Simulation summary

formula & system & theory & remark & result \\
\hline
clean Mo(110) & reaction AlMe3 → AlMe2* + Me* (AlMe3 = trimethylaluminium), surface cell area 1.12 nm² & r²SCAN+rVV10 & not checked against measurements & energy of the adsorbed products relative to the separated reactants -2.70 eV \\
amorphous oxide with a metal composition of In:Ga:Zn = 1:4:1 & O atom (bonded to 3 In; 2.82 Å from the defect) at an O vacancy holding two H (charge +2; as one H on metal and a hydroxyl; the missing O was bonded to 3 Ga; nearest metals Ga at 1.8 Å, Ga at 2.4 Å, Ga at 2.8 Å, Ga at 2.9 Å and Ga at 3.1 Å) & r2SCAN meta-GGA & such values missed their lab check; a learned potential made the glass & ¹⁷O NMR quadrupolar coupling parameter C_Q 6.26 MHz; asymmetry η$_{Q}$ of the quadrupole coupling tensor 0.16 \\